Computed values

[scalar-relativistic r2SCAN] Ge–Cs pair (neutral atoms, isolated), lowest electronic state found, the interaction energy over the bare nuclei's repulsion (remark: not checked against measurements): screening function φ(0.3 Å) = 0.122, screening function φ(0.35 Å) = 0.0967, screening function φ(0.4 Å) = 0.0771, screening function φ(0.45 Å) = 0.0610, screening function φ(0.5 Å) = 0.0491, screening function φ(0.6 Å) = 0.0334
[HSE06] baddeleyite-type HfO2, ruthenium-for-hafnium substitution (Ru_Hf), charge 0, spin 1, about C1 symmetry, nucleus: O with 1 Ru at 1.92 Å and 2 Hf at 2.07 to 2.16 Å, 1.92 Å from the atom with the most spin: isotropic ¹⁷O HFCC = -3.84 MHz, uniaxial hyperfine constant b of the oxygen-17 nucleus (A∥ = a + 2b) = -6.32 MHz, ¹⁷O nuclear quadrupole coupling e²Qq/h = -4.62 MHz, asymmetry parameter η = 0.40, Voronoi atomic spin population ρ = 0.101 electrons, integrated s spin density inside the atomic PAW sphere = 0.001 electrons
[r2SCAN] amorphous InGaZnO_x (In/Ga/Zn molar ratio 10/1/1), O atom (bonded to 3 In at 2.05 to 2.15 Å), defect-free, quenched sample 1 (remark: such values missed their lab check; a learned potential made the glass): C_Q (e²qQ/h) of ¹⁷O = 3.56 MHz, electric field gradient asymmetry parameter = 0.68
[r2SCAN+rVV10] Y,F-codoped monoclinic HfO2 (P21/c) with Y on 12.5% of cation sites and F on 6.25% of anion sites, stress-free, one quasi-random Hf28Y4O60F4 cell: effective coordination number of F = 2.9, average bond length lav of F = 2.204 Å
[optB86b-vdW] 1L-MoS2 on polar 1L-Al2Se3 (α-In2Se3 type), 2×2 on √3×√3 cells, rotated by 30°, the polar layer strained to fit, the polar layer's dipole away from MoS2, which lies on its sixfold side (remark: not checked against measurements): interlayer E_bind = 19.48 meV Å⁻², interlayer spacing d (between the facing atomic planes) = 3.390 Å, ΔV (vacuum above minus vacuum below) = -1.899 V
[HISS] an O vacancy in amorphous Ga-Zn oxide (Ga:Zn = 1:1) (remark: a learned potential made the glass; not checked against measurements; in r2SCAN it would probably ionise first at most sites; a larger cell would probably lower r2SCAN's barrier at some sites): σ_sites of the minimum single-hop vacancy hopping barrier, q = 0 = 0.63 eV
[HSE06 (partly with r2SCAN force constants) + T-matrix and Boltzmann transport] ZnInGaO4 (space group R3m, no. 160), V_O, ordered model, (1 Ga + 3 In)-coordinated O site, neutral, 1e20 defects/cm³, averaged over directions (remark: the same calculation in r2SCAN missed its lab check; the real, disordered material conducts heat much less well; a lower structure may have been missed; this charge state may not be the stable one): kL (T = 200 K) = 28.5 W/mK, kL (T = 400 K) = 13.8 W/mK, kL (T = 600 K) = 9.24 W/mK
[PBEsol] wz-GaN:Zn,Ta with 16.7% Zn and 8.33% Ta as percentages of all cation sites, stress-free, one quasi-random Ga36Zn8Ta4N48 cell, lowest unconstrained path found for polarization reversal in 48 formula units (remark: not checked against measurements): energy barrier to polarisation reversal, ΔEb = 104.2 meV per formula unit
[r2SCAN-D4//ωB97X-D3(BJ)] gas-phase IrI3 fragmenting into IrI2 and atomic iodine (remark: not checked against measurements; includes a large, rough spin-orbit shift; a ground state's spin is unsure): dissociation energy at 0 K = 1.49 eV
[transition-state theory on r2SCAN+rVV10] amorphous SiO2 surface with an OH density of 4.1 nm⁻², MoCl5 adsorbed on a full inhibitor layer of HCOOH (bound by HCOOH + OH* → CHO2* + H2O; 4.1 per nm²), 1.45 nm² cell (remark: not checked against measurements; one patch of a glass that a learned potential made; the slab has a lower form; with estimated vibrations): Arrhenius E_des for intact molecular desorption at 400 °C = 0.89 eV, log10 of the frequency factor for molecular desorption in s⁻¹ at 400 °C = 17.6, 250 °C rate constant for desorption as the intact molecule, as log10(k/s⁻¹) = 8.9, 400 °C rate constant for desorption as the intact molecule, as log10(k/s⁻¹) = 10.9, 550 °C rate constant for desorption as the intact molecule, as log10(k/s⁻¹) = 12.1
[PBEsol on r2SCAN geometries] AlN (space group P63mc, no. 186), Ti replacing Al at the I2 fault, (0001) plane,, charge +1 (remark: not checked against measurements): dopant segregation energy at the site closest to the fault plane, taken from the side of the polar fault with the lower dopant energy, negative values meaning segregation is favored = 0.327 eV, minimum segregation energy over sites near the planar fault, for the side of the polar fault on which the defect has the lower energy, negative if bound to the fault = 0.020 eV
[a collision-limit estimate on ωB97M(2)//PBE0-D3(BJ)] gas-phase reaction AuI → Au + I (remark: not checked against measurements): log10 of an upper bound on the high-pressure rate constant in s⁻¹ at 200 °C = -10.9, log10 of an upper bound on the high-pressure rate constant in s⁻¹ at 300 °C = -6.5, log10 of an upper bound on the high-pressure rate constant in s⁻¹ at 400 °C = -3.4
[r2SCAN+rVV10] amorphous Ta2O5 surface with an OH density of 4.7 nm⁻², reaction O-[C4H12NSi]* + MoO2Cl2 → O-MoOCl2(O[C4H12NSi])* at a full inhibitor layer of bis(dimethylamino)dimethylsilane (bound by SiMe2(NMe2)2 + H* → SiC4H12N* + C2H7N; 3.1 per nm²), 1.27 nm² cell (remark: not checked against measurements; one patch of a glass that a learned potential made; the slab has a lower form): transition-state energy referenced to the reactants at infinite separation = 1.25 eV, activation barrier from the adsorbed state = 2.17 eV, reaction energy to the adsorbed products, relative to the separated reactants = -0.17 eV
[r2SCAN-D4//ωB97X-D3(BJ)] the gas-phase dissociative ionization e⁻ + ZrCpBr2 → ZrBr2⁺ + Cp + 2 e⁻ (remark: not checked against measurements): reaction threshold energy from thermochemistry at 0 K = 11.69 eV
[ωB97X-D3(BJ)] gaseous TiS⁺, doublet, cation of: titanium monosulfide: energy of zero-point vibrations = 0.041 eV, harmonic vibrational wavenumber = 668 cm^-1
[HSE06 ΔSCF on r2SCAN+rVV10 geometries] hydroxylated (-111) face of monoclinic-phase ZrO2 bearing 4.5 bridging OH groups per square nanometer, O atom (in C5H9O2; bonded to C, and to Zr of the surface; accepting an H bond from O; one of 2 alike) of reacted tBuCOOH (split into C5H9O2 (on Zr) and H (on O)), coverage 0.75 per nm² (remark: not checked against measurements; other products may be lower): core-level O 1s binding-energy shift (relative to O bonded to C in gaseous tBuCOOH) = -1.36 eV
[scalar-relativistic r2SCAN] K–Rh pair (neutral atoms, isolated), lowest electronic state found, head-on collision, by centre-of-mass energy (remark: not checked against measurements): r_min at 1 eV = 1.802 Å, r_min at 3 eV = 1.677 Å, r_min at 10 eV = 1.492 Å, r_min at 30 eV = 1.279 Å, r_min at 100 eV = 1.022 Å, r_min at 300 eV = 0.803 Å
[PBE0-D3(BJ)] gas-phase reaction Si(OiPr)4 + HF → SiF(OiPr)3 + iPrOH: magnitude of the imaginary vibrational frequency at the first-order saddle point = 446 cm^-1, transition-state F-H bond length (bond being broken) = 1.281 Å, transition-state Si-O bond length (bond being broken) = 1.763 Å, forming O-H bond length in the transition state = 1.083 Å, forming Si-F bond length in the transition state = 2.083 Å
[RPBE] RhAl (space group Pm-3m, no. 221), nickel-for-aluminum substitution (Ni_Al) (remark: it's magnetic in only some functionals): Ni defect site moment along the supercell's total magnetic moment = 0.00 μB
[r2SCAN+rVV10] pristine TiN (100) facet, O atom (bonded to C, and to Ti of the surface; O-C 1.17 Å, O-surface Ti 2.46 Å; one of 3 alike) of intact adsorbed Mo(CO)6, coverage 0.86 per nm²: height z (z = 0 at the top heavy atom of the adsorbate-free surface) = 2.4 Å
[CCSD(T)//ωB97X-D3(BJ)] gaseous IrF3(NH2), name: amidotrifluoroiridium (remark: not checked against measurements): VIE = 10.40 eV, EA_v = 3.11 eV, AEA = 3.43 eV, VDE of the anion = 3.70 eV
[HSE06 on r2SCAN geometries] amorphous InGaZnO_x (In/Ga/Zn molar ratio 1/1/4), Zn atom (bonded to 5 O; to 4 O without the defect; 3.65 Å from the defect) at an O vacancy holding two H (charge 0; as two H on metals; the missing O was bonded to 2 Ga and 1 Zn; nearest metals Zn at 1.9 Å, Ga at 1.9 Å, Ga at 2.1 Å, Ga at 3.0 Å and Ga at 3.1 Å) (remark: such values missed their lab check; a learned potential made the glass; includes a lasting rearrangement of the glass; the sign means little, as η is near 1): QCC C_Q for Zn-67 = 12.4 MHz
[transition-state theory on rev-vdW-DF2//r2SCAN+rVV10] otherwise Cl-covered Si(001)-2×1, reaction SiCl2(g) → SiCl2* (addition to dangling bonds; the Si atom bridges the two sites) at the two atoms of one dimer (bare Si and bare Si), 2.36 nm² cell (remark: r2SCAN+rVV10 missed its lab check on barriers; a barrierless path may exist; a lower path may exist; the saddle may be that of another motion): base-10 logarithm of the rate constant (s⁻¹) at 400 °C, with the adsorbed state as the initial state = 11.8, base-10 logarithm of the rate constant (s⁻¹) at 600 °C, with the adsorbed state as the initial state = 12.1, base-10 logarithm of the rate constant (s⁻¹) at 800 °C, with the adsorbed state as the initial state = 12.2, base-10 logarithm of the rate constant (s⁻¹) at 1000 °C, with the adsorbed state as the initial state = 12.3
[scalar-relativistic PBE0] an isolated pair of neutral Pd and Hf atoms, lowest electronic state found, head-on collision, by centre-of-mass energy (remark: not checked against measurements; lacks spin-orbit coupling, which matters here): r_min at 1 eV = 1.804 Å, r_min at 3 eV = 1.732 Å, r_min at 10 eV = 1.589 Å, r_min at 30 eV = 1.403 Å, r_min at 100 eV = 1.164 Å